At the HSEsol level, rhombohedral Hg2SrBaO4 (space group R-3m) shows a V/N of 21.3 Å³ per atom. At the HSE06 level, monoclinic NH4Cu2F5 (space group Cc) shows a V/N of 10.5 Å³ per atom. According to r2SCAN+rVV10, γ-PbCsI3 (space group Pnma) has a modulus of rigidity (G) of 7 GPa and a Young modulus of 17 GPa. At the r2SCAN+rVV10 level, tetragonal ZnBi2B2O7 (space group P-42_1m) shows a modulus of rigidity (G) of 64 GPa and a Young modulus of 165 GPa. According to HSEsol, cubic RhCuRb2Cl6 (space group Fm-3m) has a calculated E_gap of 1.60 eV. At the r²SCAN level, cubic perovskite MgKH3 shows a density ρ of 1.73 g cm⁻³, an E_hull (compound itself excluded from the hull) of -34 meV atom⁻¹ and an E_coh of 2.27 eV atom⁻¹. At the r²SCAN level, cubic HgNi3N (space group Pm-3m) shows a density ρ of 11.51 g cm⁻³, an E_hull (compound itself excluded from the hull) of -18 meV atom⁻¹, an E_coh of 3.87 eV atom⁻¹ and an electronic DOS g(EF) of 0.49 per eV per atom. According to rev-vdW-DF2, YOBr (space group R-3m) has a V/N of 20.9 Å³ per atom.